Relaxed structures from a DFT study of the reaction TaBr5* → TaBr4* + Br* on Si-terminated TaSi2(10-12) precovered with 7.9 Cl per nm²

They can include metastable forms and reference structures, such as a clean host or a free molecule. Learned potentials proposed many of the starting structures, and made any amorphous part.

A slab (Cl12Si60Ta27), relaxed in rev-vdW-DF2 with the first 45 atoms held:
99
Lattice="14.3049 0 0 -4.6427 10.6756 0 0 0 27.5" pbc="T T F"
Si 10.787 1.638 6
Si 6.519 2.264 6.038
Si -0.298 5.197 6
Si 9.74 5.822 6.038
Si 2.923 8.755 6
Si -1.344 9.381 6.038
Si 13.721 0.529 6.488
Si 2.636 4.087 6.488
Si 5.857 7.646 6.488
Ta 8.317 0.564 6.88
Si 4.068 1.101 6.86
Ta 11.538 4.123 6.88
Si 7.289 4.66 6.86
Ta 0.454 7.681 6.88
Si 10.509 8.218 6.86
Ta 0.257 3.004 7.31
Ta 3.478 6.563 7.31
Ta 6.698 10.121 7.31
Ta 1.67 0.107 7.74
Ta 4.891 3.665 7.74
Ta 8.112 7.224 7.74
Si 9.069 3.049 7.759
Si -2.015 6.607 7.759
Si 1.205 10.166 7.759
Si 12.182 1.921 8.132
Si 1.098 5.48 8.132
Si 4.319 9.038 8.132
Si 6.761 2.045 8.581
Si 2.493 2.671 8.62
Si 9.981 5.604 8.581
Si 5.714 6.229 8.62
Si -1.103 9.162 8.581
Si 8.935 9.788 8.62
Si 9.695 0.936 9.069
Si -1.389 4.494 9.069
Si 1.831 8.053 9.069
Si 0.042 1.508 9.442
Si 3.263 5.067 9.442
Si 6.483 8.625 9.442
Ta 4.291 0.971 9.461
Ta 7.512 4.53 9.461
Ta 10.733 8.088 9.461
Ta 10.536 3.411 9.891
Ta -0.548 6.97 9.891
Ta 2.672 10.528 9.891
Ta 11.955 0.517 10.322
Si 5.044 3.454 10.315
Ta 0.853 4.074 10.273
Si 8.244 7.007 10.314
Si -2.843 10.544 10.337
Ta 4.077 7.67 10.373
Si 8.187 2.321 10.708
Si 11.406 5.85 10.709
Si 0.291 9.438 10.664
Si 12.796 3.046 11.123
Si 5.871 6.022 11.127
Si 9.247 9.568 11.139
Si 4.934 10.245 11.139
Si 2.709 2.486 11.194
Si 1.732 6.636 11.19
Si 5.703 1.348 11.682
Si -2.219 8.468 11.685
Si 8.885 4.877 11.772
Ta 6.768 8.57 11.986
Ta 0.273 1.355 12.051
Si 10.318 1.991 12.139
Ta 3.498 4.914 12.091
Si 2.402 9.025 12.079
Si -0.732 5.489 12.239
Ta 3.334 0.269 12.335
Ta 6.446 3.81 12.4
Ta 9.698 7.296 12.436
Ta 7.957 0.818 12.829
Ta 11.202 4.394 12.84
Ta 0.035 7.986 12.806
Si 12.197 0.413 12.915
Si 1.05 3.88 12.853
Si 7.306 6.308 13.107
Si 4.167 2.557 13.189
Si 4.487 8.698 13.265
Si 0.897 10.308 13.522
Si -1.183 2.833 13.738
Si 8.726 3.18 13.73
Si -2.42 6.817 13.668
Si 9.003 9.351 13.687
Si 1.627 6.128 13.776
Si 10.154 0.121 14.085
Cl 1.625 0.558 14.071
Cl 5.074 5.193 14.165
Cl 8.525 6.407 14.873
Cl 6.747 0.468 15.119
Cl -1.198 7.928 15.094
Cl 3.801 7.974 15.14
Cl 11.476 5.155 15.291
Cl -0.834 2.488 15.771
Cl 8.761 3.252 15.831
Cl 1.579 5.516 15.801
Cl 9.008 9.611 15.762
Cl 10.402 0.053 16.134
